Fe6CoNi (P4/mmm); DFT (PBE); mass density 8.117 g/cm3; average distance from each atom to its closest neighbor 2.464 angstrom; length of lattice vector a 4.039 angstrom; c-axis lattice parameter 5.678 angstrom; mean distance between the cobalt site and the 14 closest atoms 2.627 angstrom
Fe8CoNi3 (P-3m1); DFT (PBEsol); mass density 8.704 g/cm3; average distance from each atom to its closest neighbor 2.466 angstrom; length of lattice vector a 2.470 angstrom; c-axis lattice parameter 24.62 angstrom; mean distance between the cobalt site and the 12 closest atoms 2.461 angstrom
trigonal AlB2As3 (#164); PBE+D3(BJ); mass density 4.678 g/cm3; average distance from each atom to its closest neighbor 2.081 angstrom; length of lattice vector a 3.359 angstrom; c-axis lattice parameter 19.87 angstrom; mean distance between the arsenic site and the 3 closest atoms 2.196 angstrom
orthorhombic Pb11Bi (#25), uniaxially strained by +0.8% along [001]; DFT (PBEsol); mass density 11.52 g/cm3